formula  case  theory  migration barrier (in all three dimensions) [eV]  top of the highest hop in which the guest moves [eV]
rock-salt TaC  vacancy-assisted diffusion of substitutional boron on carbon sites  r²SCAN  4.26  4.26